{"formula": "olivine Mn2GeS4", "xc": "r2SCAN meta-GGA", "total magnetic moment per atom [μ_B/atom]": 0.00}
{"formula": "Al4Sb3As", "sg": "P-43m", "xc": "r2SCAN + spin-orbit coupling", "remark": "The undoped crystal's own electrons and holes change the coefficient by 10 μV/K or more up to 10¹⁸ per cm³ at 900 K, and the second set's often at heavier doping and lower temperature too. Those values hang on the gap, and on giving electrons and holes the same relaxation time. r2SCAN usually makes a gap too narrow. HSE06 gives these bands a gap of 1.23 eV", "σ/τ (undoped, 600 K) [×10¹⁸ per Ω m s]": 0.00023, "σ/τ (undoped, 900 K) [×10¹⁸ per Ω m s]": 0.011}
{"formula": "Ru2B3 (ruthenium boride)", "sg": "P63/mmc", "xc": "r2SCAN + spin-orbit coupling", "remark": "The undoped crystal's own electrons and holes change the coefficient by 10 μV/K or more up to 10²¹ per cm³ at 300 K, up to 10²¹ at 600 K and up to 10²¹ at 900 K, and the second set's often at heavier doping and lower temperature too. Those values hang on the overlap, and on giving electrons and holes the same relaxation time. r2SCAN can close a real gap", "intrinsic electrical conductivity in the a direction divided by the relaxation time at 300 K [×10¹⁸ per Ω m s]": 550, "intrinsic electrical conductivity in the a direction divided by the relaxation time at 600 K [×10¹⁸ per Ω m s]": 550, "intrinsic electrical conductivity in the a direction divided by the relaxation time at 900 K [×10¹⁸ per Ω m s]": 550, "relaxation-time-normalized electrical conductivity of the undoped crystal parallel to the c axis at 300 K [×10¹⁸ per Ω m s]": 370, "relaxation-time-normalized electrical conductivity of the undoped crystal parallel to the c axis at 600 K [×10¹⁸ per Ω m s]": 370, "relaxation-time-normalized electrical conductivity of the undoped crystal parallel to the c axis at 900 K [×10¹⁸ per Ω m s]": 380}
{"formula": "intermetallic Tm2Pd2Pb", "sg": "P4/mbm", "xc": "r2SCAN meta-GGA", "resistivity temperature coefficient α at 300 K [% per K]": 0.34, "volume resistivity at 77 K [μΩ-cm]": 5.4, "resistivity of a 8 nm nanowire along the most favorable of the three axes at 300 K [μΩ-cm]": 22, "300 K current-weighted mean free path of conduction electrons [nm]": 6.6, "Drude scattering time τ at 300 K [fs]": 9.2, "κel at 300 K from the Wiedemann–Franz relation [W/mK]": 30}
{"formula": "KPd2O3 (potassium palladium oxide)", "sg": "R-3m", "xc": "r2SCAN + spin-orbit coupling", "remark": "The undoped crystal's own electrons and holes change the coefficient by 10 μV/K or more up to 10¹⁹ per cm³ at 600 K and up to 10²⁰ at 900 K, and the second set's often at heavier doping and lower temperature too. Those values hang on the gap, and on giving electrons and holes the same relaxation time. r2SCAN usually makes a gap too narrow. HSE06 gives these bands a gap of 1.71 eV", "a-axis Seebeck coefficient αa (undoped, T = 300 K) [uV/K]": 396, "a-axis Seebeck coefficient αa (undoped, T = 600 K) [uV/K]": 182, "a-axis Seebeck coefficient αa (undoped, T = 900 K) [uV/K]": 136, "intrinsic Seebeck coefficient along the c axis at 300 K [uV/K]": -930, "intrinsic Seebeck coefficient along the c axis at 600 K [uV/K]": -525, "intrinsic Seebeck coefficient along the c axis at 900 K [uV/K]": -374}
{"formula": "Sr4Nb3VO12 (strontium niobium vanadium oxide)", "sg": "Im-3m", "case": "Sr 3d5/2 core level", "xc": "r2SCAN+U", "binding energy with respect to EF [eV]": 135.25}
{"formula": "nitratine (NaNO3)", "sg": "R-3c", "case": "holes", "xc": "r2SCAN + spin-orbit coupling", "remark": "The holes are so heavy that they may hop rather than move in bands, which the calculation assumes", "thermopower at 300 K for a doping level of 1e+18 cm⁻³ [uV/K]": 886, "thermopower at 300 K for a doping level of 1e+19 cm⁻³ [uV/K]": 687, "thermopower at 300 K for a doping level of 1e+20 cm⁻³ [uV/K]": 489, "thermopower at 300 K for a doping level of 1e+21 cm⁻³ [uV/K]": 290}
{"formula": "Ag2GeF6 (silver hexafluorogermanate)", "sg": "P21/c", "xc": "r2SCAN meta-GGA", "one-dimensional rms displacement of Ag atoms at 0 K [Å]": 0.054, "one-dimensional rms displacement of Ge atoms at 0 K [Å]": 0.046, "one-dimensional rms displacement of F atoms at 0 K [Å]": 0.074}
{"formula": "h-gallium telluride", "xc": "r2SCAN meta-GGA", "hole Fröhlich mass [mₑ]": 0.36, "Fröhlich effective mass for electrons [mₑ]": 0.27}
{"formula": "Ba2MgAs2 (barium magnesium arsenide)", "sg": "Ibam", "xc": "HSE06 hybrid DFT", "optical permittivity ε_opt": 7.80, "refractive index": 2.79, "birefringence": 0.176, "sub-bandgap reflectance": 0.223, "electronic polarisability [Å³ per formula unit]": 26.2}
{"formula": "CuTi2O5", "sg": "C2/c", "case": "at 600 K", "xc": "r2SCAN meta-GGA", "frequency ω at which the normalized cumulative κL of 100 nm grains reaches 50% [cm-1]": 98, "frequency ω at which the normalized cumulative κL of 100 nm grains reaches 90% [cm-1]": 453}
{"formula": "C10H20CaN2O8S2", "sg": "P-1", "xc": "r2SCAN and r2SCAN+rVV10", "highest polar longitudinal optical phonon frequency [cm-1]": 3428}
{"formula": "AlZnON", "sg": "Pca21", "xc": "r2SCAN meta-GGA", "remark": "signs depend on the cell's orientation", "nonlinear optical coefficient d33 [pm/V]": -4.53, "nonlinear optical coefficient d31 [pm/V]": -0.42, "nonlinear optical coefficient d32 [pm/V]": 0.13}
{"formula": "Sr2LaNbN4", "sg": "Pmn21", "xc": "r2SCAN meta-GGA", "high-frequency edge of the phonon DOS [cm-1]": 781, "maximum ωLO(Γ) [cm-1]": 772, "centroid of the phonon DOS [cm-1]": 300, "equivalent Debye temperature for the first phonon frequency moment [K]": 576, "widest gap in the phonon density of states [cm-1]": 57, "ZPVE [meV atom⁻¹]": 55.8}
{"formula": "CrSbS3 (chromium antimony trisulfide)", "sg": "Pnma", "case": "at 600 K", "xc": "r2SCAN+rVV10", "phonon thermal conductivity along the a axis [W/mK]": 1.1, "lattice thermal conductivity κl in the b direction [W/mK]": 4.0, "phonon thermal conductivity parallel to c [W/mK]": 0.90}
{"formula": "Na2CuP2O7", "sg": "C2/c", "xc": "r2SCAN meta-GGA", "Na-projected mean phonon frequency [cm-1]": 197, "Cu-projected mean phonon frequency [cm-1]": 209, "P-projected mean phonon frequency [cm-1]": 637, "O-projected mean phonon frequency [cm-1]": 518}
{"formula": "CsCuS", "sg": "Cmcm", "xc": "r2SCAN+rVV10", "rms displacement of S along the a axis at 298 K [Å]": 0.205, "√⟨u_b²⟩ of S at 298 K [Å]": 0.145, "square root of the c-axis mean-square displacement (MSD) of S at 298 K [Å]": 0.146}
{"formula": "NH6AsO4 (ammonium dihydrogen arsenate)", "sg": "I-42d", "case": "electrons", "xc": "HSE06 + spin-orbit coupling", "thermopower at 300 K for a doping level of 1e+18 cm⁻³ [uV/K]": -409, "thermopower at 300 K for a doping level of 1e+19 cm⁻³ [uV/K]": -218, "thermopower at 300 K for a doping level of 1e+20 cm⁻³ [uV/K]": -72}
{"formula": "moissanite-6H (silicon carbide)", "xc": "r2SCAN meta-GGA", "frequency of the strongest Raman-active phonon [cm-1]": 790, "integrated intensity of the strongest Raman line as a percentage of the total": 34, "scattering efficiency of the most intense Raman band [×10⁻⁹ per cm per sr]": 51, "Raman scattering efficiency integrated over the whole spectrum [×10⁻⁹ per cm per sr]": 150, "average electronic permittivity εel": 6.61, "measured": "electronic permittivity 6.52 (6H)"}
{"formula": "SrVF5", "sg": "C2/c", "xc": "r2SCAN+U and HSE06", "εs": 5.9}
{"formula": "TiYO3F", "sg": "C2/m", "case": "holes", "xc": "r2SCAN + spin-orbit coupling", "thermopower at 300 K for a doping level of 1e+18 cm⁻³ [uV/K]": 767, "thermopower at 300 K for a doping level of 1e+19 cm⁻³ [uV/K]": 569, "thermopower at 300 K for a doping level of 1e+20 cm⁻³ [uV/K]": 371, "thermopower at 300 K for a doping level of 1e+21 cm⁻³ [uV/K]": 177}
{"formula": "CrAsSe", "sg": "P213", "case": "at 600 K", "xc": "r2SCAN meta-GGA", "third- to second-order force ratio F3/F2 in percent at classical thermal displacements": 22, "100 × τ_4ph⁻¹/τ_total⁻¹ for heat-carrying modes": 7, "percentage contribution of tunneling to thermal conductivity": 2}
{"formula": "layered antiperovskite Li7O2Br3", "xc": "r2SCAN meta-GGA", "vib. free energy (50 K) [meV atom⁻¹]": 51, "vib. free energy (100 K) [meV atom⁻¹]": 48, "vib. free energy (200 K) [meV atom⁻¹]": 36, "vib. free energy (298 K) [meV atom⁻¹]": 14, "vib. free energy (600 K) [meV atom⁻¹]": -90, "vib. free energy (1000 K) [meV atom⁻¹]": -286}
{"formula": "MgZnSe2 (magnesium zinc selenide)", "sg": "Pmc21", "xc": "r2SCAN meta-GGA", "implicit (volume expansion) part of the temperature derivative of the energy gap at 300 K [meV/K]": -0.07, "band gap shift due to zero-point lattice expansion [meV]": -19, "implicit (lattice dilation) shift of Eg at 300 K from its static-lattice value [meV]": -29}